formula; case; theory; theoretical Eg^dir [eV]
cubic perovskite KNbO3; -1.5% biaxial strain in the (110) plane; PBEsol; 2.070